Computed values

SiCl₄/Rh(111)
functional: rev-vdW-DF2
remark: this method missed its lab check on binding energies
ΔG of adsorption at 200 °C and a pressure of 10 Pa, harmonic adsorbate model: 0.61 eV
ΔG of adsorption at 300 °C and a pressure of 10 Pa, harmonic adsorbate model: 0.84 eV
ΔG of adsorption at 400 °C and a pressure of 10 Pa, harmonic adsorbate model: 1.07 eV

In(CH3)3 on bare Pd(111), coverage 0.95 per nm², reacted: split into InCH3 (on Pd) and 2 × CH3 (on Pd), 2 In-C bonds opened
functional: r²SCAN+rVV10
ΔE_c,nl on adsorption (nonlocal dispersion term): -0.63 eV

bare TiN (100) substrate, C atom (bonded to 3 H and N; one of 8 alike) of intact adsorbed Zr(NMe2)4, coverage = 0.86/nm2
functional: r²SCAN on r²SCAN+rVV10 geometries
Bader effective charge of carbon in the ground state: 0.35 e
range of initial-state C 1s core-level shifts among like atoms (max − min): 0.60 eV

gaseous GeEt3, name: triethylgermanium
functional: r²SCAN-D4//ωB97X-D3(BJ)
remark: not checked against measurements
VIE: 7.04 eV
adiabatic ionisation potential (AIP): 6.12 eV
electron affinity at the fixed neutral geometry: 0.51 eV
EA_ad: 1.23 eV
anion VDE: 1.70 eV

the reaction Ru(C2H4)Cp(CO)2* → RuCp(CO)2* + C2H4* on Ru(10-11)
functional: harmonic transition-state theory on rev-vdW-DF2
remark: this method missed its lab check on barriers; a ligand is bound by another atom than usual; DFT didn't follow the whole path
log10 of the rate constant of the forward reaction in s⁻¹ at 200 °C: 7.5
log10 of the rate constant of the forward reaction in s⁻¹ at 300 °C: 8.4
log10 of the rate constant of the forward reaction in s⁻¹ at 400 °C: 9.0

α-cristobalite SiO₂(101) surface with a single-silanol density of 4.9 nm⁻², reaction O-Hf(MeCp)2(OMe)* + H → O-Hf(MeCp)2* + MeOH (ligand's removal by a hydrogen atom; following O-H* + Hf(MeCp)2Me(OMe) → O-Hf(MeCp)2(OMe)* + CH4; the grafted Hf is bonded to one O of the surface), cell cross-section 1.63 nm² parallel to the surface
functional: r²SCAN+rVV10
zero-point vibrational energy (ZPVE) correction to the reaction energy between separated reactants and separated products: 0.24 eV

a-HfO₂ slab with 6.7 surface OH per nm², reaction O-H* + Hf(NEtMe)4 → O-Hf(NEtMe)3* + HNEtMe (Hf(NEtMe)4 = tetrakis(ethylmethylamido)hafnium) at a full inhibitor layer of bis(dimethylamino)dimethylsilane (bound by SiMe2(NMe2)2 + H* → SiC4H12N* + C2H7N; 1.7 per nm²), less one molecule per cell,, surface cell area 1.19 nm², p = 10 Pa
functional: transition-state theory on r²SCAN+rVV10
remark: not checked against measurements; crowded by its periodic images; one patch of a glass that a learned potential made; other bonds change too; with estimated vibrations
log10 of the frequency factor for reaction of the adsorbed molecule in s⁻¹ at 250 °C: 9.4
log10 of the rate constant from the adsorbed state in s⁻¹ at 250 °C: 9.8

non-crystalline In–Ga–Zn oxide with [In]:[Ga]:[Zn] = 2:1:3, Zn atom (bonded to 4 O at 1.96 to 2.01 Å), quenched structure 1, no defects
functional: HSE06 on r²SCAN geometries
remark: such values missed their lab check; a learned potential made the glass
electric quadrupole interaction constant C_Q(⁶⁷Zn): -11.0 MHz

Σ3 asymmetric tilt grain boundary with (441) and (225) boundary planes about the [11̄0] axis in CsCl-type NiAl
functional: r²SCAN + Landauer transport
remark: this method missed its lab check on pure metals' clean boundaries; a lower structure may exist
RA: 0.725 fΩ m²
average reflection probability R for electrons incident from the (441) grain: 43.2 %
average reflection probability R for electrons incident from the (225) grain: 42.6 %
Landauer G/A: 0.5912 ×10¹⁵ S/m²

hydrogenated amorphous silicon carbonitride (SiCN:H) with 21% H (modelled as Si46N32C26H28), one HF molecule
functional: rev-vdW-DF2 on r²SCAN+rVV10 geometries
remark: not checked against measurements; the glass is a bond-switching model; for the intact gas, which may also react with the glass; may be too low, as a cell with no path isn't counted; in some cells the gas reacts beyond the saddle, or one of the path's saddles is unconfirmed, so the barrier may be too low
energy barrier for permeation from the gas phase to the highest saddle point on the most favourable path through the glass, median across 3 simulation cells: 0.50 eV
overall diffusion barrier along the optimal minimum-energy path (MEP) through the glass, referenced to the lowest-energy site (3-cell median): 1.23 eV

gas-phase reaction SiBr3 → SiBr2 + Br
functional: ωB97M(2)//PBE0-D3(BJ)
enthalpy of bond dissociation at 298 K: 204.2 kJ mol⁻¹

am-InGaZnO₄, O atom (neighbours Ga at 1.81 Å (which has 3 O), Zn at 1.95 Å (4 O), In at 2.05 Å (5 O); 3.09 Å from the defect) at an O vacancy (charge +1; the missing O was bonded to 1 In, 2 Ga and 1 Zn; nearest metals Ga at 1.8 Å, Zn at 2.1 Å, In at 2.3 Å, Ga at 2.3 Å and Ga at 3.4 Å)
functional: LAK on r²SCAN geometries
remark: a learned potential made the glass; it may ionize in a larger cell; this form is never the stable one in HSE06
s-projected atomic spin population (PAW sphere): 0.006 electrons
p-orbital spin population in the atom's PAW sphere: 0.044 electrons

cleavage of the Sc–O bond by aqueous OH⁻ in the ScF₂(H₂O)-OSc(OH)₂(H₂O) cluster model of Sc₂O₃, hydrolytic pathway, 1 M etchant, 3 added explicit waters
functional: LC-ωPBE-D3(BJ)/SMD//B3LYP-D4
remark: this method missed its lab check; the change with temperature is unreliable; the metal has fewer neighbors than in many solids, so may react far more easily than its film; the metal may hold too few waters; ωB97M-V's barriers on metals are below measured ones; forms with a further bridge, which can be much lower, were left out
log10(k_Eyring/s⁻¹) per bond at 80 °C with 1 mol/L etchant: 5.0

amorphous In-Ga-O with In:Ga = 1:2, Ga atom (bonded to 4 O; 4.00 Å from the defect) at an O vacancy holding two H (charge 0; as two H on metals; the missing O was bonded to 4 Ga; nearest metals Ga at 1.6 Å, Ga at 2.1 Å, Ga at 2.3 Å, Ga at 2.3 Å and Ga at 3.2 Å)
functional: r2SCAN meta-GGA
remark: such values missed their lab check; a learned potential made the glass; the sign means little, as η is near 1
⁷¹Ga quadrupolar coupling constant C_Q: -14.3 MHz
η (EFG): 0.96

post-reaction complex for the gas-phase silyl transfer InCl₃ + SiH₄ → In(SiH₃)Cl₂ + HCl, S = 0
functional: PBE0-D3(BJ)//ωB97X-D3(BJ)
remark: not checked against measurements
relative enthalpy at 298 K (vs. separated reactants): 16.2 kJ mol⁻¹

gas-phase ion-pair formation e⁻ + GaMe(NMe2)2 → Ga(NMe2)2⁺ + CH3⁻ + e⁻
functional: B2GP-PLYP-D3(BJ)//ωB97X-D3(BJ)
remark: not checked against measurements
thermodynamic threshold (T = 0 K): 9.42 eV

non-crystalline In–Ga–Zn oxide with [In]:[Ga]:[Zn] = 1:3:2, O atom (bonded to 3 In and 1 Zn; 2.60 Å from the defect) at interstitial H (charge +1; as a hydroxyl; nearest metals Ga at 2.3 Å, Zn at 2.7 Å, In at 2.7 Å, Ga at 2.9 Å and In at 2.9 Å)
functional: r2SCAN meta-GGA
remark: such values missed their lab check; a learned potential made the glass; the sign means little, as η is near 1
¹⁷O quadrupole coupling C_Q (eQV_zz/h): -1.90 MHz
η (EFG): 0.94

pristine (0001) facet of Co, ordered monolayer of the alcohol C4H10O (R-OH → RO* + ½ H2, R = butyl), packing density 5.44 molecules/nm², 2 per supercell
functional: rev-vdW-DF2
number of gauche defects in the tails: 0 per cell
mean number of surface anchoring bonds: 3 per molecule
avg. bond length, adsorbate O to substrate Co: 2.02 Å

clean (110) surface of molybdenum, reaction MoO2Cl2 → MoOCl2* + O* at a full inhibitor layer of 1-hexyne (bound by BuCCH → C6H9* + ½ H2; 5.9 per nm²), less one molecule per cell,, surface cell area 1.54 nm², p = 10 Pa
functional: transition-state theory on rev-vdW-DF2//r²SCAN+rVV10
remark: not checked against measurements; from a constrained structure, not a true saddle; other bonds change too; the top may be a constrained point on the way into the layer; with estimated vibrations
log10 of the net rate per site in s⁻¹ at 250 °C, ignoring competing reactions: 0.0
log10 of the net rate per site in s⁻¹ at 400 °C, ignoring competing reactions: -0.1
log10 of the net rate per site in s⁻¹ at 550 °C, ignoring competing reactions: -0.1

α-In2Se3-type monolayer of Ga2Se3 in its polar form, the polar form is taken with its fourfold metal below and sixfold above, doped by two symmetric gates, carriers at 300 K, atoms held fixed
functional: DFT-LDA
remark: not checked against measurements; rough if the carriers fill a light pocket
μ − E_VBM at an areal hole density of 10×10¹³ cm⁻²: -70 meV
μ − E_VBM at an areal hole density of 3×10¹³ cm⁻²: -4 meV
μ − E_VBM at an areal hole density of 1×10¹³ cm⁻²: 34 meV
Fermi level relative to the conduction band minimum at an electron density of 1×10¹³ cm⁻²: 51 meV
Fermi level relative to the conduction band minimum at an electron density of 3×10¹³ cm⁻²: 117 meV

amorphous In-Zn-O with In:Zn = 1:3, O atom (neighbours Zn at 1.97 Å (which has 4 O), Zn at 2.00 Å (4 O), Zn at 2.05 Å (4 O), Zn at 2.16 Å (4 O); 1.97 Å from the defect) at an O vacancy (charge +2; the missing O was bonded to 2 In and 2 Zn; nearest metals Zn at 1.8 Å, Zn at 2.4 Å, In at 2.6 Å, Zn at 2.6 Å and In at 2.7 Å), 1 eV broadening applied, energy calibrant: measured ZnO peak
functional: r²SCAN with half a core hole
remark: not checked against measurements; a learned potential made the glass
O K-edge XAS peak cross-section (1st of 4 peaks): 1.11 Mb
O K-edge XAS peak cross-section (peak 2 of 4): 1.01 Mb
O K-edge XAS peak height (absolute cross section, 3rd of 4 peaks): 0.62 Mb
O K-edge absorption cross section at the 4th of 4 peaks: 0.56 Mb

the gas-phase dissociation AgCl(PH3)⁺ → Ag(PH3) + Cl⁺
functional: ωB97M-V//ωB97X-D3(BJ)
remark: not checked against measurements
reaction energy for dissociation at 0 K: 8.06 eV

wurtzite GaN (space group No. 186), Cu_Ga, charge state -1, 1 unpaired electron, free-carrier scattering neglected, directionally averaged
functional: HSE06 (partly with r²SCAN force constants) + T-matrix and Boltzmann transport
remark: the same calculation in r2SCAN missed its lab check on dopants that give free carriers; the defect's scattering is probably a little low; leaves out scattering by the defect's spin or reorientation; rough, as it's largely extrapolated to long waves
lattice thermal conductivity at room temperature for a defect concentration of 1 × 10²¹ cm⁻³: 21.0 W/mK

Si₀.₅Ge₀.₅(100)-(2×1):Cl (one Cl per dimer atom), etch step (*GeCl)(*Si)2SiCl + HCl(g) → (*Si)2SiCl2 + *GeHCl (HCl breaking the Si-Ge dimer bond), initial d(Si–Cl) = 2.05 Å, d(Si–Si) = 2.34 and 2.36 Å, d(Si–Ge) = 2.47 Å at the reacting Si, 2.47 Å bond cleaved, 1.22 nm² supercell
functional: HSE06-D3(BJ)//r²SCAN+rVV10
remark: r2SCAN+rVV10 missed its lab check on barriers; one random arrangement of the alloy
activation energy E_a with respect to the adsorbed reactant state: 1.76 eV
TS energy relative to isolated reactants: 1.58 eV
energy barrier for the reverse reaction: 1.68 eV
overall E_a (max. rise from any state to a later state): 1.76 eV